First-principles data

With rMS-RPBEl, we obtain for tetragonal ZrNbSn (space group I4/mmm) (remark: doubtful: it includes the strain energy of another functional's geometry) a formation energy from the elements of -0.5 eV atom⁻¹.
Calculations on substitutional Nb on the Cr site (Nb$_\text{Cr}$) in cubic Laves phase TaCr$_{2}$ (1 in 16) with PET-OMat-S (machine-learned potential) yield an energy of substitution of 0.7 eV.